First-principles data

tetragonal MoNb2Hf (110) surface in P4/mmm, no. 123, film thickness 9.1 Å / DFT-LDA (remark: doubtful: it includes the strain energy of another functional's geometry) / γ_surf: 2.28 J m-2
tetragonal BiSn2Pd9 in P4/mmm, no. 123 / hybrid DFT (HSE06) / DOS near EF (about ±0.4 eV): 0.269 states/eV per atom / G_VRH: 55.10 GPa / VRH Young's modulus: 147.7 GPa / elastic constant C11: 213.5 GPa / elastic constant C12: 121.3 GPa / elastic constant C13: 125.9 GPa
tetragonal Al4Ni2RhIr (110) surface in P4/mmm, no. 123, film thickness 6.2 Å / DFT (PBEsol) / γ_surf: 1.92 J m-2
MoCo2Ni in I-4m2, (100) surface, 7.1 Å film / optB86b-vdW / DOS near EF (about ±0.2 eV): 1.304 states/eV per atom / spin polarisation in the vicinity of the Fermi level: -29.57 % / largest on-site spin moment: 1.577 Bohr magnetons
rhombohedral IGZO in R3m, no. 160, point defect Zr(Zn), 1 out of 7 / DFT (r2SCAN) / lattice parameter a: 3.332 angstrom / unit-cell edge length c: 26.16 angstrom / mean distance between the dopant and its 4 nearest neighbours: 1.999 angstrom / relative change in mean atomic volume: 2.849 %
triclinic Ir4Mo11La in P1, no. 1, distant pair / DFT (r2SCAN) (remark: doubtful: the cells may differ in a second way, such as a distortion that only some of them made, so their differences needn't come from the stated change) / DOS near EF (about ±0.4 eV): 0.948 states/eV per atom / pair interaction energy E_int (negative values indicate attraction): -0.738 eV
Sc3CuZn3Si2 in P-62m / DFT (PBEsol) / elastic constant C33: 190.6 GPa / elastic constant C44: 99.70 GPa / VRH Poisson's ratio: 0.220 / longitudinal acoustic velocity (polycrystalline average): 6.325 km/s / shear sound speed (polycrystalline): 3.792 km/s / Debye temperature derived from elastic moduli: 497.9 K
orthorhombic TiZr2HfO8 in Imm2, no. 44 / SOGGA (remark: doubtful: it includes the strain energy of another functional's geometry) / ΔEf: -3.35 eV per atom
Ti2Co2Ni2GaAl in P-4m2, neutral Co-on-Ti antisite (site 2 of 2), 32-atom cell / PBEsol+DMFT / largest screened d-shell local moment in the paramagnetic phase: 1.349 Bohr magnetons / largest unscreened (instantaneous) d-shell local moment: 1.780 Bohr magnetons
orthorhombic Be2AsN3 in Cmc21, no. 36 / GLLB-SC / calculated E_gap: 5.65 eV
cubic Al2CuCo (110) surface in Fm-3m, no. 225, film thickness 6.1 Å / DFT (PBEsol) / DOS near EF (about ±0.2 eV): 0.586 states/eV per atom
tetragonal B2NP (100) surface in P-4m2, no. 115, film thickness 10.1 Å / DFT (r2SCAN) (remark: doubtful: the gap is so narrow that the bands may be crossed or inverted) / calculated E_gap: 0.14 eV
TaNb2MoS8 in Pmm2, neutral Nb vacancy (site 1 of 2), 24-atom cell / r²SCAN+D3(BJ) / DOS near EF (about ±0.4 eV): 0.475 states/eV per atom
Au4Cu4Ge in I4/mmm, Cd substituting for Au, 1 in 12 / r²SCAN+rVV10+SOC / DOS near EF (about ±0.4 eV): 0.287 states/eV per atom
trigonal SiBi4Te7 in P-3m1, no. 164, point defect Sn(Bi) (site 1 of 2), 1 out of 16 / rVV10 / energy of substitution: 0.07 eV
Ir3ZnGa2 in P4/mmm, (110) surface, 4.3 Å film / DFT (r2SCAN) / γ_surf: 1.99 J m-2